RPBE//rev-vdW-DF2 predicts that the reaction cyclo[C(CH3)(O)CHCHCHCH]* → (MeCp)* + O* on Ru(0001) has an activation energy from the adsorbed reactant of 0.31 eV.
optB88-vdW//rev-vdW-DF2 gives the reaction CHCCHCHCC* → CCCHCHCC* + H* on Mo(110) (remark: the same calculation in rev-vdW-DF2 missed its lab check) an activation energy from the adsorbed reactant of 1.21 eV.